DFT results

- Rb3TlO3 (C2/m): r²SCAN total magnetic moment per atom 0.00 Bohr magnetons per atom
- Cd2Ni3O8 (C2/m): r2SCAN+U total magnetic moment per atom 0.00 Bohr magnetons per atom
- AcNiGe2Si (I4mm): r²SCAN total magnetic moment per atom 0.00 Bohr magnetons per atom
- Ca10Sc2N7 (calcium scandium nitride) (P-3m1, No. 164): r²SCAN total magnetic moment per atom 0.00 Bohr magnetons per atom
- Cs2CoO3 (cesium cobalt oxide) (Cmcm, No. 63): r2SCAN+U total magnetic moment per atom 0.00 Bohr magnetons per atom
- ScHf2Ir2PtBiSb2 (Imm2, No. 44): r²SCAN total magnetic moment per atom 0.00 Bohr magnetons per atom
- orthorhombic dicobalt silicide: r²SCAN total magnetic moment per atom 0.51 Bohr magnetons per atom
- Mo2Os2N (P-6m2): vdW-DF-cx total magnetic moment per atom 0.00 Bohr magnetons per atom